DFT results

compound; case; method; remark; thermochemical threshold energy at 0 K [eV]
CClBr⁺ + Cl + 2e⁻ channel in electron ionization of gaseous CCl2Br; -; ωB97M-V//ωB97X-D3(BJ); not checked against measurements; 11.88
the gas-phase ion-pair formation e⁻ + SnCl2(NMe2) → SnCl2⁻ + NMe2⁺ + e⁻; -; B2GP-PLYP-D3(BJ)//ωB97X-D3(BJ); "not checked against measurements; a ground state's spin is unsure; the ion is taken intact, though it has a lower isomer"; 8.31
dissociative electron capture by gaseous BHF to give BF + H⁻; -; B2GP-PLYP-D3(BJ)//ωB97X-D3(BJ); not checked against measurements; 1.61
gas-phase dissociative ionization e⁻ + PH2(OEt) → PH2⁺ + OEt + 2 e⁻; -; PBE0-D3(BJ)//ωB97X-D3(BJ); "not checked against measurements; a structure keeps a stray imaginary mode"; 13.15
the gas-phase dissociative electron attachment e⁻ + tBuSH → CH3C(CH2)(CH3)SH⁻ (as loosely held pieces) + H; parent molecule: tert-butanethiol; ωB97M-V//ωB97X-D3(BJ); not checked against measurements; 2.00
dissociative attachment of a free electron to GeF2Br2 (gas phase, products GeF2Br⁻ and Br); -; PBE0-D3(BJ)//ωB97X-D3(BJ); not checked against measurements; -0.47
the gas-phase ion-pair formation e⁻ + Mo(CO)5(PH3) → Mo(CO)4(PH3)⁻ + CO⁺ + e⁻; -; B2GP-PLYP-D3(BJ)//ωB97X-D3(BJ); not checked against measurements; 14.25
the gas-phase dissociative ionization e⁻ + Si(OMe)3(OEt) → Si(OMe)2(OEt) + OCH3⁺ (rearranged) + 2 e⁻; -; PBE0-D3(BJ)//ωB97X-D3(BJ); not checked against measurements; 12.39